Calculated properties

bare m-HfO2(-111) surface, surface Hf atom (bonded to 6 O, and to Cl of the adsorbate; 1.3 Å below the adsorbate-free surface's top heavy atom; one of 4 alike) beside reacted PCl3 (split into Cl2P (on Hf and O) and Cl (on Hf)), coverage 0.76 per nm² by r²SCAN ΔSCF on r²SCAN+rVV10 geometries (remark: its lab check passed, but had no case like this; its calibration, in a metal, may not carry over; other products may be lower; less sure for a transition metal in a compound) -> core-level Hf 4f7/2 binding energy (from the vacuum level of the adsorbate-free surface, calibrated to one measured line) 21.71 eV